Simulation summary

HSE gives CuNi2S4 (space group Fd-3m) a theoretical gap of one spin of 1.49 eV. r²SCAN predicts that Tb2MgPd2 (space group P4/mbm) has a field gradient Vzz (Mg) of 0.96 ×10²¹ V/m², a field gradient's asymmetry (Mg) of 0.00, a quadrupole coupling size (Mg) of 4.61 MHz, a highest NQR line (Mg) of 1.38 MHz, a field gradient Vzz (Pd) of 7.75 ×10²¹ V/m² and a field gradient's asymmetry (Pd) of 0.52. r2SCAN+rVV10 predicts that NaAc3S4 (space group Pm-3m) has a nearest neighbours (Ac–S) of 3.02 Å and a nearest neighbours (Na–S) of 3.02 Å. r²SCAN predicts that Y5Sn2Si2 (space group Cmce) has a colour CIELAB (L*) of 71, a colour CIELAB (a*) of 1, a colour CIELAB (b*) of 4 and a colour CIELAB (C*) of 4. r2SCAN+rVV10 shifted to the HSE06 gap predicts that TbBr2Cl (space group C2/m) has a refractive index at long wavelengths of 1.82, an electronic permittivity of 3.31, a refractive index at 589 nm of 1.86, a birefringence at long wavelengths of 0.051, a birefringence at 589 nm of 0.058 and a Abbe number of 30. HSE predicts that Fr2NpI6 (space group Fm-3m) has a theoretical band gap of 2.1 eV. r²SCAN gives PdCuAg2 (space group Pmma) an interband ε2 (0.5 eV) of 21, an interband ε2 (0.75 eV) of 11, an interband ε2 (1 eV) of 20, an interband ε2 (1.25 eV) of 22, an interband ε2 (1.5 eV) of 15 and an interband ε2 (2 eV) of 13. r²SCAN gives CaY2Au4Zn (space group R-3m) an interband ε2 (3 eV) of 7.1 and an interband ε2 (5 eV) of 5.6. r2SCAN+rVV10 predicts that Bi3SnS6 (space group P21/m) (remark: elastically unstable) has an elastic constant (C11) of 34.5 GPa, an elastic constant (C12) of 24.1 GPa, an elastic constant (C13) of 23.0 GPa, an elastic constant (C22) of 80.3 GPa, an elastic constant (C23) of 16.0 GPa and an elastic constant (C33) of 36.7 GPa. r²SCAN gives KAgHfSeS2 (space group P21/m) a formation energy of -1.4 eV/atom. HSE predicts that CuHg(SeO3)2 (space group P21/c) has a sizes of the largest moments within atomic spheres (Cu) of 0.75 μB. r²SCAN gives Y2Ru3Pd (space group R-3m) a resistivity times mean free path along worst axis of 110 ×10⁻¹⁶ Ω m². r²SCAN gives Co2AlB2 (space group P4/mbm) a reflectance (450 nm) of 36 %, a reflectance (550 nm) of 36 %, a reflectance (633 nm) of 46 % and a reflectance (650 nm) of 48 %. r2SCAN+rVV10 shifted to the HSE06 gap gives Ca3Te2S (space group P-3m1) a theoretical onset above band gap of 1.07 eV, an onset of direct absorption at 10 per μm of 3.55 eV, a direct absorption at 589 nm of 0.00 per μm and an efficiency of an ideal solar cell 0.5 μm thick by direct absorption of 1.6 %. r2SCAN+rVV10 predicts that NbNi2TeSe2 (space group P21/m) has a plasma frequency of 1.82 eV, a rms Fermi velocity of 2.08 ×10⁵ m/s, a resistivity times mean free path of 33.6 ×10⁻¹⁶ Ω m², a lowest plasma frequency of 1.03 eV, a highest plasma frequency of 2.50 eV and a resistivity times mean free path along best axis of 19.7 ×10⁻¹⁶ Ω m². r2SCAN+rVV10 predicts that Ac2GeCl2 (space group P-3m1) has a formation energy of -2.0 eV/atom.